Computed values

At the HSE06 hybrid DFT level, Fr₂NaAgS₂ (#12) (remark: doubtful: it includes the strain energy of another functional's geometry) shows a ΔH_mix relative to FrAgS (Cmcm) and FrNaS (Cmcm) of -9.592 meV atom⁻¹.